TASK run on S vacancy with added F near the interface of amorphous HfO2 on monolayer WS2, d = 1.5 Å from interface 1 into ML WS2 (remark: one site in one model; one charge is only metastable; the same calculation in HSE06 missed its lab check) finished: defect level (0/-1) above the valence band edge of monolayer WS2 = 1.89 eV